Computed values

- a single Mo adatom at an A step (with a square microfacet) of Rh(111): r2SCAN+rVV10 (remark: this method missed its lab check on metal adatoms; the adatom is metastable, as it's lower once it enters or rearranges the surface; the slab's magnetism may be an artefact) step-foot adsorption energy, E_ads = E(slab+atom) − E(slab) − E(atom) -5.824 eV
- isolated Mo adatom at the B-type step (triangular microfacet) on Au(111): PBEsol (remark: the same calculation in r2SCAN+rVV10 missed its lab check on metal adatoms; the adatom is metastable, as it's lower once it enters or rearranges the surface) step-foot adsorption energy, E_ads = E(slab+atom) − E(slab) − E(atom) -3.997 eV
- a single Ru adatom at a B step (with a triangular microfacet), with Mn in every third site of its edge, of Ru(0001): r2SCAN+rVV10 (remark: this method missed its lab check on metal adatoms; the program warned about an electronic state; functionals disagree on its spin; the added element's arrangement is assumed) step-foot adsorption energy, E_ads = E(slab+atom) − E(slab) − E(atom) -5.843 eV
- a single Ir adatom at a B step (with a triangular microfacet), with Mg in every second site of its edge, of Ir(111): r2SCAN+rVV10 (remark: this method missed its lab check on metal adatoms; the adatom is metastable, as it's lower once it enters or rearranges the surface; the added element's arrangement is assumed) step-foot adsorption energy, E_ads = E(slab+atom) − E(slab) − E(atom) -6.504 eV
- single Al adatom at an A-type step on Al(111): RPBE (remark: the same calculation in r2SCAN+rVV10 missed its lab check on metal adatoms) step-foot adsorption energy, E_ads = E(slab+atom) − E(slab) − E(atom) -3.059 eV
- single Cu adatom at an A-type step on Cu(111) with Ni in every other edge site: PBEsol (remark: the same calculation in r2SCAN+rVV10 missed its lab check on metal adatoms; the added element's arrangement is assumed) step-foot adsorption energy, E_ads = E(slab+atom) − E(slab) − E(atom) -3.871 eV
- a single Ag adatom at an A step (with a square microfacet) of Ag(111): RPBE (remark: the same calculation in r2SCAN+rVV10 missed its lab check on metal adatoms) step-foot adsorption energy, E_ads = E(slab+atom) − E(slab) − E(atom) -1.875 eV
- Mo adatom at a close-packed step on Mo(110) with Si at alternate step-edge sites: PBEsol (remark: the same calculation in r2SCAN+rVV10 missed its lab check on metal adatoms; the adatom is metastable, as it's lower once it enters or rearranges the surface; the added element's arrangement is assumed) step-foot adsorption energy, E_ads = E(slab+atom) − E(slab) − E(atom) -6.332 eV
- a single Os adatom at an A step (with a square microfacet) of Os(0001): PBEsol (remark: the same calculation in r2SCAN+rVV10 missed its lab check on metal adatoms) step-foot adsorption energy, E_ads = E(slab+atom) − E(slab) − E(atom) -9.072 eV
- isolated Co adatom at the B-type step (triangular microfacet) on Pt(111): RPBE (remark: the same calculation in r2SCAN+rVV10 missed its lab check on metal adatoms; the program warned about an electronic state) step-foot adsorption energy, E_ads = E(slab+atom) − E(slab) − E(atom) -3.828 eV
- Ag adatom at a close-packed W(110) step: r2SCAN+rVV10 (remark: this method missed its lab check on metal adatoms; the slab's magnetism may be an artefact) step-foot adsorption energy, E_ads = E(slab+atom) − E(slab) − E(atom) -3.540 eV